DFT results

At the DFT-HSE06 level, a missing oxygen atom paired with a nitrogen dopant on an oxygen site in monoclinic ZrO₂ (space group P2₁/c) shows a (4+/+) level relative to the valence band maximum of 1.45 eV, a (4+/+) level's depth below the conduction band minimum of 3.76 eV, a (+/0) level relative to the valence band maximum of 3.98 eV, a (+/0) level's depth below the conduction band minimum of 1.23 eV, a (0/−) level relative to the valence band maximum of 4.36 eV and a (0/−) level's depth below the conduction band minimum of 0.85 eV.
According to r2SCAN+rVV10, a randomly mixed alloy of HgTe₀.₆₁₉Se₀.₃₈₁ (space group P3₂21) has an alloy mixing energy E_mix of 9.9 meV/atom, a regular-solution interaction parameter of 0.084 eV per shared site, a crystal density of 8.81 g cm⁻³ and a V/V_Vegard − 1 of 0.7 %.
At the DFT-HSE06 level, an iodine dopant on a selenium site in Hg₂P₂Se₆ (space group C2/c) (site 8f at 0.21 0.11 0.16) shows a (+/−) level relative to the valence band maximum of 1.44 eV and a (+/−) level's depth below the conduction band minimum of 0.45 eV.
At the r2SCAN+rVV10 level, the (010) surface of C16H10AgClN2O4 (space group Pc) (ending in O over 2 H (out of C2H2N2), 2 C (out of C2H), ClO (out of C2H2ClO), C2H2O2, C2H2 (out of C2H2ClO), H (out of C2H), H, AgC2, 2 C, C2N2 (out of C2H2N2) and CH2, from the bulk band edges) shows an EA of 5.12 eV.
At the DFT-r2SCAN level, a (111)-oriented CaRuO₄ surface (space group Pbcn) (top layer a half-occupied layer of O, then O, a half-occupied layer of O and 2 O) shows a perpendicular relaxation of the outermost oxygen atoms away from the slab's central plane of -0.31 angstrom.
At the r2SCAN with HSE06 band edges level, a promethium dopant on a calcium site in CaIn₂O₄ (space group Fd-3m) (remark: further charges may be stable; 4f levels left out) shows a (+/0) level relative to the valence band maximum of 3.51 eV and a (+/0) level's depth below the conduction band minimum of 0.05 eV.
According to DFT-r2SCAN, a (001)-oriented ScGeSe surface (space group P4/nmm) (top layer Se, then Sc) has a specific surface energy of 0.33 J/m².
At the DFT-r2SCAN level, a (100)-oriented ordered Hf₀.₂₅Ti₀.₇₅N surface (space group Pm-3m) (top layer Ti₂N₂, then HfTiN₂) shows a vacuum work function of 2.80 eV.
At the DFT-r2SCAN level, a chlorine dopant on a carbon site paired with an arsenic dopant on a silicon site in 4H-SiC shows a binding energy (> 0 is attractive) for (As_{Si}–Cl_{C})••• from As_{Si}• + Cl_{C}•• of -0.48 eV, a binding energy (> 0 is attractive) for (As_{Si}–Cl_{C})•• from As_{Si}• + Cl_{C}• of 0.80 eV, a binding energy (> 0 is attractive) for (As_{Si}–Cl_{C})• from As_{Si}• + Cl_{C}× of 1.05 eV and a binding energy (> 0 is attractive) for (As_{Si}–Cl_{C})× from As_{Si}• + Cl_{C}′ of 1.34 eV.
At the r2SCAN+rVV10 level, KN₂SO₂F₅ (space group P2₁/m) shows an E_exfol of 12.1 meV/Å^2, an exfoliation energy per atom of 15 meV/atom, a monolayer IP of 7.59 eV and an electron affinity EEA of the free-standing monolayer of 3.43 eV.
According to r2SCAN with HSE06 band edges, a magnesium dopant on an yttrium site in YSeF (space group P2₁/m) (site 2e at 0.54 0.25 0.37) (remark: further charges may be stable) has a ZPL position for electron capture by a center of charge 0 of 2.67 eV, a relaxation energy for electron capture in charge state 0 of 0.59 eV, an average phonon energy ⟨ħω⟩ for electron trapping at a defect of charge 0 of 22 meV, a Huang–Rhys factor (lower bound) for electron capture in the 0 charge state of 26.2, a classical barrier for nonradiative electron capture in the 0 charge state of 1.84 eV and a peak emission energy Eem for electron capture at charge 0 (if radiative) of 2.08 eV.
According to r2SCAN+rVV10 with HSE06 band edges, C on As's site in BaGe2As2 (space group P42mc) has a (0/−) level relative to the valence band maximum of 0.01 eV and a (0/−) level's depth below the conduction band minimum of 0.69 eV.
According to r2SCAN with HSE06 band edges, a tin dopant on an indium site in ordered CuIn₀.₅Al₀.₅S₂ (space group I-42m) (in the growth that favours it most) has a defect formation energy at the valence band maximum (q = +1) of -0.25 eV, a defect formation energy at the valence band maximum (q = 0) of 0.81 eV and a defect formation energy at the valence band maximum (q = -1) of 2.26 eV.
At the DFT-r2SCAN level, a (010)-oriented K₃NS₂O₆·H₂O surface (space group P-1) (top layer OH, then O) shows a specific surface energy of 0.29 J/m².
According to DFT-HSE06, a (11-1)-oriented AgAlSeS surface (space group Cc) (top layer Ag, then S, from the bulk band edges) has an ionization potential (IP) of 6.28 eV.
At the DFT-HSE06 level, a (001)-oriented FeGa₂Se₄ surface (space group I-4) (top layer a half-occupied layer of Ga, then 2 Se, from the bulk band edges) shows an ionization potential (IP) of 6.30 eV.
According to DFT-HSE06, a silicon dopant on a hafnium site paired with a lanthanum dopant on a zirconium site in ordered Hf₀.₅Zr₀.₅O₂ (space group Pc) (an ordered alloy) (remark: the host may rearrange around La_Zr–Si_Hf(+1)) has a (+/0) level relative to the valence band maximum of 0.90 eV and a (+/0) level's depth below the conduction band minimum of 4.69 eV.
At the r2SCAN with HSE06 band edges level, a missing germanium atom in Cu₂GeS₃ (space group Imm2) (in the growth that favours it most) (remark: further charges may be stable) shows a formation energy with the Fermi level at midgap of 2.73 eV.
At the DFT-r2SCAN level, a (001)-oriented Rh₂MnSb surface (space group I4/mmm) (top layer a half-occupied layer of MnSb, then 2 Rh) shows a specific surface energy of 1.57 J/m².
According to DFT-r2SCAN, a (001)-oriented YScNi₂Al surface (space group Imm2) (top layer Y, then Ni₂Al and, on the other side, top layer Sc, then Ni₂Al) has an averaged surface energy E_surf of 1.38 J/m² and an isotropic part of the mean tensile surface stress of 2.7 N/m.
According to r2SCAN+rVV10 with HSE06 band edges, a lithium dopant on a magnesium site in ordered Mg₀.₅Cd₀.₅Te (space group R3m) has a (0/−) level relative to the valence band maximum of 0.11 eV and a (0/−) level's depth below the conduction band minimum of 2.11 eV.
At the DFT-r2SCAN level, a (010)-oriented Sr₂Ta₂O₇ surface (space group Cmcm) (top layer Sr, then 2 O, from the bulk band edges) shows an ionization potential (IP) of 6.66 eV.
At the r2SCAN+rVV10 level, a (10-11)-oriented Cs₆K₃AlSb₄ surface (space group P6₃/mmc) (top layer a half-occupied layer of K, then a half-occupied layer of Sb, a half-occupied layer of K and Cs) shows a position of filled surface states above the valence band edge of 0.25 eV, an onset of empty surface states below the bulk CB edge of 0.44 eV and a scalar surface stress ½ Tr f (positive if tensile) of 0.1 N/m.
At the r2SCAN+rVV10 with HSE06 band edges level, Ge on Pd's site in PdGeO4 (space group C2/m) shows a (+/0) level relative to the valence band maximum of 0.05 eV and a (+/0) level's depth below the conduction band minimum of 3.06 eV.